First-principles data

YZn11Al (101) surface (Imm2) by r2SCAN meta-GGA -> specific surface energy 1.05 J/m²
Cu2Se3 (010) surface (Pmma) by r2SCAN meta-GGA -> specific surface energy 0.29 J/m²
MgZn3Se4 (100) surface (P-43m) by r2SCAN meta-GGA -> specific surface energy 0.56 J/m²
Au6Zn8Sn (11-23) surface (R-3) by r2SCAN meta-GGA -> specific surface energy 0.58 J/m²
NiTaO3 (P-1) by Boltzmann equation in r2SCAN+U -> proportion of κ_lat carried by intermode tunnelling at room temperature calculated with r2SCAN+U 2.69 %, average frequency-normalised phonon broadening at room temperature at the r2SCAN+U level 2.0 %
Ba3Ru2O9 (R-3c) by r2SCAN, from the optical spectrum -> intraband plasma frequency 0.93 eV
ZnBeO2 (Pna21) by G₀W₀@r2SCAN (with r2SCAN's spin-orbit coupling added) -> calculated direct QP gap (G₀W₀+SOC) 5.70 eV, calculated offset of the smallest direct gap above the band gap in G0W0 with SOC 0.00 eV
Na2MnSiO4 (Pc) by r2SCAN meta-GGA -> shear modulus μ 29 GPa, tensile modulus 78 GPa
SrLu2S4 (Pnma) by HSE06+D3 -> calculated smallest direct gap 2.55 eV, theoretical density 5.95 g/cm³, formation energy with respect to competing phases -56 meV per atom [measured: density 5.84 g/cm³ (CaFe2O4 type, X-ray density)]
TcIr3 (P63/mmc) by G₀W₀@r2SCAN -> G0W0 quasiparticle lifetime of electrons 2 eV above the Fermi level 3.5 fs, G0W0 electron inelastic scattering length at 2 eV 2.6 nm, G0W0 electron inelastic scattering length at 5 eV 1.8 nm, hot-hole lifetime at 2 eV (G0W0) 8.4 fs, inelastic mean free path (IMFP) of 2 eV holes from G₀W₀ 3.4 nm
TaW7 (112) surface (P4/mmm) by r2SCAN meta-GGA -> specific surface energy 3.49 J/m²
Zr23S32 (P1) by r2SCAN meta-GGA -> theoretical density 4.65 g/cm³, formation energy with respect to competing phases 58 meV per atom, cohesive energy Ec 5.91 eV atom⁻¹, DOS at the Fermi level 0.29 per eV per atom
Dy3MgMn4Si4 (P4mm) by r2SCAN meta-GGA -> shear modulus μ 53 GPa, tensile modulus 131 GPa
Al2Te4O11 (P21/c) by r2SCAN meta-GGA -> bulk elastic modulus 64 GPa
Na2PdP (Cmcm) by DFT (PBEsol) -> shear modulus μ 18 GPa, tensile modulus 47 GPa
SrGa2S4 (Cccm) by r2SCAN meta-GGA -> high-frequency dielectric constant ε∞ (r2SCAN) 4.85
Ga2SbP (211) surface (I-42d) by r2SCAN+rVV10 -> specific surface energy 0.89 J/m²
AgTe5 (P-1), spin polarization neglected by r2SCAN+rVV10 -> theoretical density 6.99 g/cm³, cohesive energy Ec 2.59 eV atom⁻¹, DOS at the Fermi level 0.316 per eV per atom
Y2Mo3Si4 (P21/c), (100) surface by r2SCAN meta-GGA -> WF 4.12 eV
chalcopyrite MgSnAs2 by AMSET without the carriers' screening of phonons (r2SCAN's bands fitted to HSE06's, with spin-orbit coupling) -> p-type carrier mobility at 900 K computed with AMSET 24 cm2/V·s, p-type PF_max (AMSET, 900 K) 29.3 μW/(cm K²), thermoelectric power from AMSET for 10¹⁹ holes/cm³ at 900 K 462 μV/K, dimensionless figure of merit at 900 K, optimized over hole concentration, for an assumed phonon thermal conductivity 1.27, hole drift mobility along the second-best axis at T = 900 K from AMSET 24 cm2/V·s, inverse hole lifetime due to polar phonons in the impurity-free crystal at 900 K 91.5 per ps
ZnAlAsS (R3m) by Boltzmann equation in r2SCAN -> off-diagonal fraction κOD/κL at room temperature (BTE, r2SCAN) 0.56 %, κL anisotropy (max/min) at room temperature from the r²SCAN phonon BTE 1.00, minimum over directions of the lattice thermal conductivity κl at room temperature from r2SCAN Boltzmann transport 17.53 W/(m·K), average relative linewidth ⟨Γ/ω⟩ at room temperature from the r2SCAN phonon Boltzmann equation 0.99 %, r2SCAN direction-averaged lattice thermal conductivity κL at room temperature 17.5 W/(m·K)
Pd4Cu (I4/mmm) by DFT (PBEsol) -> theoretical density 11.65 g/cm³, formation energy with respect to competing phases 10 meV per atom, DOS at the Fermi level 1.82 per eV per atom
BaBi3 (Pm-3m) by r2SCAN+rVV10 -> theoretical density 9.49 g/cm³, formation energy with respect to competing phases 48 meV per atom, cohesive energy Ec 3.01 eV atom⁻¹, DOS at the Fermi level 0.51 per eV per atom
ZrNb2Al4 (I4/mmm) by r2SCAN meta-GGA -> net magnetization 0.00 μB per atom